Simulation summary

reaction Ir(hfac)(CO)2* → Ir(hfac)(CO)* + CO* on Ir(211) precovered with 7.7 NH per nm², 1.82 nm² cell, hfac: hexafluoroacetylacetonate | RPBE//rev-vdW-DF2 (remark: it binds differently on the clean surface; the top lies below the separated reactants or products) | change in apparent activation energy relative to the clean surface, both measured from the gas phase 2.02 eV
aluminum nitride (AlN), nearest-neighbor Si_Al–V_N pair, charge +1, spin 1/2, about Cs symmetry, nucleus: Al with 3 N at 1.87 to 1.89 Å, 3.2 Å from the atom with the most spin | PBEsol on HSE06 geometries | e²qQ/h of ²⁷Al 13.7 MHz | Voronoi atomic spin population ρ 0.097 electrons
H-terminated diamond(111) (one H per surface C atom), band of the C-H stretch of CH bonded to three C (the higher in wavenumber of 2 such; 3 modes per cell) at the reacting site after the step C-H* + Hf(NMe2)4 → C-Hf(NMe2)3* + HNMe2, cell covering 0.9 square nanometres | GGA-PBEsol (remark: the product may have lower forms) | intensity-weighted band center in the harmonic approximation 2906 cm-1
Al2O3 (amorphous, 7.2 surface OH per nm²), N atom (bonded to 2 C and W; accepting an H bond from O) of intact adsorbed W(NtBu)2(NMe2)2, 0.45 nm⁻² coverage | r²SCAN+rVV10 (remark: one small patch, and a learned potential made the glass; the surface is metastable, as it has a lower form; at best metastable, as a reacted form is lower) | internuclear distance of the nitrogen-carbon bond 1.46 Å | internuclear distance of the nitrogen-tungsten bond 2.02 Å | acceptor···H separation in the H bond accepted from O–H 2.13 Å | vertical distance above the highest heavy atom of the adsorbate-free surface 0.7 Å
gaseous Mn(CF3)(CO)4⁻, doublet, anion of: tetracarbonyl(trifluoromethyl)manganese | ωB97X-D3(BJ) | E_ZPE 1.277 eV
amorphous In-Ga-Zn oxide (In:Ga:Zn = 2:1:3), In atom (bonded to 6 O; 3.04 Å from the defect) at interstitial H (charge -1; as a hydroxyl; nearest metals Ga at 2.3 Å, In at 2.7 Å, Zn at 2.7 Å, In at 2.9 Å and In at 3.0 Å) | r²SCAN (remark: not checked against measurements; a learned potential made the glass; the structure isn't a minimum in HSE06; it may ionize in a larger cell; metals trap two of the electrons, and in HSE06 such forms are almost never as stable as charge +1; without the cell's charged background, about 0.2 eV higher per unit of positive charge; with the core hole its sign may differ) | In 1s BE shift (initial state only) vs. mean In BE of the defect-free film 0.23 eV | defect-induced initial-state shift in the In 1s binding energy of the same atom 0.06 eV
HCHO* dissociation into HCO* + H* on the Ru(0001) surface at an acac coverage of 2.5 nm⁻², 1.59 nm² cell, acac: acetylacetonate | rev-vdW-DF2 (remark: not checked against measurements; an adsorbed state may be short-lived) | ΔE_r (each adsorbed species calculated separately) -0.45 eV
monoclinic gallium oxide, nearest-neighbor In_Ga–O_i pair, charge-state-specific ground-state geometry | r²SCAN (remark: the pair may not be bound; not checked against measurements) | defect relaxation volume for q = 0 15.6 Å³ | slope of the defect formation energy versus biaxial strain in the (001) plane (tensile positive) for charge state 0 -216 meV/% | strain derivative of the defect formation energy under uniaxial tension along [100], charge state 0 -17 meV/%
gas-phase reaction Mo(cyclo[CH2CHCHCHCHCHCH])(CO)2 + Si(OH)(CH3)(OSiH3)2 → MoH(cyclo[CH2CHCHCHCHCHCH])(OSi(CH3)(OSiH3)2)(CO)2, second reactant: a molecular model of a silanol beside a methyl; surface modeled: a low-k organosilicate | ωB97X-D3(BJ) (remark: the path may end in a higher isomer of the product) | separation in the product of the hydrogen and oxygen atoms whose bond was cleaved 3.57 Å | Mayer bond order of the broken H-O bond in the product 0.00
β-Si3N4 in P63/m, interstitial Rh, charge -2, spin 1/2, about C3h symmetry, nucleus: N with 3 Si at 1.73 to 1.74 Å, 5.43 Å from the atom with the most spin, mean of 6 alike | HSE (remark: this charge is never the stable one) | isotropic hyperfine parameter A_iso of ¹⁴N 1.57 MHz | dipolar hyperfine coupling T of ¹⁴N (A∥ = A_iso + 2T) 0.08 MHz | ¹⁴N nuclear quadrupole coupling constant -2.45 MHz | EFG asymmetry (V_xx − V_yy)/V_zz 0.08 | Voronoi atomic spin population ρ 0.002 electrons
B2H6 adsorbed on amorphous HfO2 (F: 6.7 nm⁻²), 0.84 intact molecules per nm² | ωB97M-V//r²SCAN+rVV10 (remark: not checked against measurements; one small patch, and a learned potential made the glass; the surface is metastable, as it has a lower form) | adsorption energy, negative when adsorption is favourable -0.60 eV
MoOCl4(a) → MoCl4(a) + O(a) on the Mo(321) surface with a preadsorbed boron density of 16.2 atoms/nm², 1.11 nm² of surface per periodic cell | RPBE//rev-vdW-DF2 (remark: it may split as it lands; the search may have missed a lower arrangement of the layer; the barrier may be far too high, as the top wasn't joined to the reactant; no saddle, as the path falls straight to the products) | energy barrier of the proposed pathway from the adsorbed reactant 0.90 eV
regular O atom (as a self-trapping site) near the interface of amorphous HfO2 on amorphous SiO2, 4.6 Å deep in the a-HfO2 layer measured from interface 2, bonded to 2 Hf | HISS (remark: one site in one model; shallow levels aren't counted; the defect moves or rebonds away from this site; a charge that is stable in HSE06 wasn't tried in r2SCAN) | equilibrium charge state for E_F = E_VBM of a-HfO2 3 e | equilibrium charge state at E_F = E_C in a-HfO2 0.00 e
gas-phase silylation Ti(N(CH3)2)2Cl2 + Si2H6 → Ti(N(CH3)2)2(SiH3)Cl + SiH3Cl | transition-state theory with Eckart tunneling on PBE0-D3(BJ)//ωB97X-D3(BJ) (remark: not checked against measurements) | decadic logarithm of the reaction rate constant in cm³ per molecule per second at 100 °C in the high-pressure limit -38.3 | decadic logarithm of the reaction rate constant in cm³ per molecule per second at 200 °C in the high-pressure limit -33.6 | decadic logarithm of the reaction rate constant in cm³ per molecule per second at 300 °C in the high-pressure limit -30.5 | decadic logarithm of the reaction rate constant in cm³ per molecule per second at 400 °C in the high-pressure limit -28.3
2H-MoSe2 (space group P63/mmc) with Te replacing 2.08% of the Se atoms (6.7×10²⁰ cm⁻³), bulk layered material, ordered neutral dopants, lattice constants fixed at pristine r2SCAN+rVV10 values, SOC neglected | r²SCAN on r²SCAN+rVV10 geometries (remark: not checked against measurements) | computed energy gap of the pure host crystal 0.998 eV | computed HOMO–LUMO gap of the doped supercell over the sampled k-points 0.980 eV
a shorted capacitor of polar (Pca21) ZrO2 (001) between Ti-ended TiN(111) electrodes, 8 cation planes thick, rock-salt TiN strained to fit the film, abrupt single-domain model, polarization counted from cubic fluorite | LDA on r²SCAN+rVV10 geometries (remark: not checked against measurements; a band edge is near the Fermi level in r2SCAN+rVV10, so carriers may spill into the film) | out-of-plane electric field E_z inside the film (negative if antiparallel to P) -2.4 MV/cm